Hf5Zn2Al (I4/mmm)
functional: DFT (LDA)
calculated energy band gap: 0.00 eV